DFT results

r2SCAN+rVV10 gives ZnInAsS (space group R3m, no. 160) a max. principal κ_L (300 K, BTE, r2SCAN) of 8.74 W m⁻¹ K⁻¹.

r2SCAN+rVV10 gives beta-HfMo2O8 (space group C2/c) a max. principal κ_L (300 K, BTE, r2SCAN) of 3.14 W m⁻¹ K⁻¹.

r2SCAN+rVV10 predicts that KDyCdTe3 (space group Cmcm) has a max. principal κ_L (300 K, BTE, r2SCAN) of 1.49 W m⁻¹ K⁻¹.

r2SCAN gives CeHf3O8 (space group P-1, no. 2) a max. principal κ_L (300 K, BTE, r2SCAN) of 3.74 W m⁻¹ K⁻¹.

r2SCAN gives Sc2InO (space group P6_3/mmc, no. 194) (temperature: 300) (remark: without scattering by electrons; metallic, and in good metals electrons carry most of the heat; the lattice part leaves out scattering by electrons, so may be too high) a max. principal κ_L (300 K, BTE, r2SCAN) of 11.58 W m⁻¹ K⁻¹, a direction-averaged phonon thermal conductivity of the isotopically pure crystal at 300 K from the Boltzmann transport equation with r2SCAN of 10.23 W m⁻¹ K⁻¹, a κ_L along a at 300 K (BTE, r2SCAN) of 11.58 W m⁻¹ K⁻¹, a b-axis lattice thermal conductivity at 300 K from the Boltzmann transport equation with r2SCAN of 11.58 W m⁻¹ K⁻¹ and a lattice thermal conductivity along [001] at 300 K obtained by solving the BTE with r2SCAN force constants of 7.46 W m⁻¹ K⁻¹.

r2SCAN gives Cd2ZnSe2S (space group Imm2) (temperature: 300) a max. principal κ_L (300 K, BTE, r2SCAN) of 6.78 W m⁻¹ K⁻¹, a direction-averaged phonon thermal conductivity of the isotopically pure crystal at 300 K from the Boltzmann transport equation with r2SCAN of 6.62 W m⁻¹ K⁻¹, a Γ_4ph/Γ_total of heat-carrying phonons at 300 K (r2SCAN, BTE) of 21.6 %, a MFP below which phonons contribute 50% of κ_lat at 300 K (r²SCAN, BTE) of 190.4 nm, a κ_L along a at 300 K (BTE, r2SCAN) of 6.78 W m⁻¹ K⁻¹ and a b-axis lattice thermal conductivity at 300 K from the Boltzmann transport equation with r2SCAN of 6.09 W m⁻¹ K⁻¹.

r2SCAN gives K2HgSnTe4 (space group I-42m) a max. principal κ_L (300 K, BTE, r2SCAN) of 1.03 W m⁻¹ K⁻¹.

r2SCAN+rVV10 gives Y2SiTe (space group R-3m, no. 166) (temperature: 300, grain: 1) (remark: without scattering by electrons; metallic, and in good metals electrons carry most of the heat; the lattice part leaves out scattering by electrons, so may be too high) a max. principal κ_L (300 K, BTE, r2SCAN) of 15.93 W m⁻¹ K⁻¹, a direction-averaged phonon thermal conductivity of the isotopically pure crystal at 300 K from the Boltzmann transport equation with r2SCAN of 16.00 W m⁻¹ K⁻¹, a κ_L along a at 300 K (BTE, r2SCAN) of 14.69 W m⁻¹ K⁻¹, a b-axis lattice thermal conductivity at 300 K from the Boltzmann transport equation with r2SCAN of 14.69 W m⁻¹ K⁻¹ and a lattice thermal conductivity along [001] at 300 K obtained by solving the BTE with r2SCAN force constants of 15.93 W m⁻¹ K⁻¹.

r2SCAN predicts that LuInO3 (space group Ibca, no. 73) (temperature: 300) has a max. principal κ_L (300 K, BTE, r2SCAN) of 11.00 W m⁻¹ K⁻¹, a direction-averaged phonon thermal conductivity of the isotopically pure crystal at 300 K from the Boltzmann transport equation with r2SCAN of 10.39 W m⁻¹ K⁻¹, a Γ_4ph/Γ_total of heat-carrying phonons at 300 K (r2SCAN, BTE) of 2.8 %, a MFP below which phonons contribute 50% of κ_lat at 300 K (r²SCAN, BTE) of 115.0 nm, a κ_L along a at 300 K (BTE, r2SCAN) of 11.00 W m⁻¹ K⁻¹ and a b-axis lattice thermal conductivity at 300 K from the Boltzmann transport equation with r2SCAN of 10.42 W m⁻¹ K⁻¹.

r2SCAN+rVV10 gives La3GaTe6 (space group Cmc21) a max. principal κ_L (300 K, BTE, r2SCAN) of 1.62 W m⁻¹ K⁻¹.

r2SCAN predicts that Al2GeS (space group I-42d, no. 122) has a max. principal κ_L (300 K, BTE, r2SCAN) of 17.39 W m⁻¹ K⁻¹.

r2SCAN+rVV10 gives K2MgGeTe4 (space group I-42m, no. 121) a max. principal κ_L (300 K, BTE, r2SCAN) of 2.12 W m⁻¹ K⁻¹.

r2SCAN gives Mg5CdO6 (space group P-3m1, no. 164) (temperature: 300) a max. principal κ_L (300 K, BTE, r2SCAN) of 16.93 W m⁻¹ K⁻¹, a direction-averaged phonon thermal conductivity of the isotopically pure crystal at 300 K from the Boltzmann transport equation with r2SCAN of 14.34 W m⁻¹ K⁻¹, a Γ_4ph/Γ_total of heat-carrying phonons at 300 K (r2SCAN, BTE) of 8.6 %, a MFP below which phonons contribute 50% of κ_lat at 300 K (r²SCAN, BTE) of 11.7 nm, a κ_L along a at 300 K (BTE, r2SCAN) of 16.93 W m⁻¹ K⁻¹ and a b-axis lattice thermal conductivity at 300 K from the Boltzmann transport equation with r2SCAN of 16.93 W m⁻¹ K⁻¹.

r2SCAN predicts that Na2ZnGeO4 (space group Pc, no. 7) has a max. principal κ_L (300 K, BTE, r2SCAN) of 7.67 W m⁻¹ K⁻¹.

r2SCAN+rVV10 predicts that AgZn2AlSe4 (space group I-42m, no. 121) has a max. principal κ_L (300 K, BTE, r2SCAN) of 3.15 W m⁻¹ K⁻¹.

r2SCAN predicts that Y3VO6 (space group Cmc2_1, no. 36) (temperature: 300) (remark: without scattering by spins) has a max. principal κ_L (300 K, BTE, r2SCAN) of 6.09 W m⁻¹ K⁻¹, a direction-averaged phonon thermal conductivity of the isotopically pure crystal at 300 K from the Boltzmann transport equation with r2SCAN of 4.70 W m⁻¹ K⁻¹, a κ_L along a at 300 K (BTE, r2SCAN) of 4.61 W m⁻¹ K⁻¹, a b-axis lattice thermal conductivity at 300 K from the Boltzmann transport equation with r2SCAN of 3.40 W m⁻¹ K⁻¹ and a lattice thermal conductivity along [001] at 300 K obtained by solving the BTE with r2SCAN force constants of 6.09 W m⁻¹ K⁻¹.